Ba2LaNbO6 (C2/m), (010) surface, 9.1 Å film / DFT (PBEsol) / ionization energy 5.0 eV
Sn3S2Se4 (C2/m), sheet, 2 layers / HSE06@PBE / ionization energy 6.6 eV